With r²SCAN, we obtain for PbVTeO₆ in No. 163 an energy of formation of -1.7 eV/atom. With RPA, on RPBE's structures, we obtain for the (101̄0) surface of HfZr intermetallic in No. 187 (sites: 2) an adsorption energy of CO in the RPA of -2.79 eV. With HSE06, we obtain for NaSrP (sodium strontium phosphide) in No. 189 a theoretical least direct gap of 2.00 eV and a theoretical band gap with spin-orbit coupling of 1.99 eV. Calculations on LiNiVO₄ (lithium nickel vanadate) in No. 74 with r2SCAN+U yield a theoretical least direct gap of 3.04 eV. Calculations on cristobalite-like boron phosphate with r²SCAN yield a depth of the self-trapped hole's level of 2.54 eV and a hole self-trapping energy of 1.015 eV. Calculations on InMo₄O₆ (indium molybdenum oxide) in No. 127 with HSE06 yield a largest atomic moment of 0.27 μB and a magnetisation of 0.09 T. Calculations on rock-salt mercury polonide with r²SCAN yield a net moment of 0.0 μB/atom. Calculations on AgIn₂SbTe₂ in No. 119 with HSE06 yield a theoretical band gap of 0.5 eV.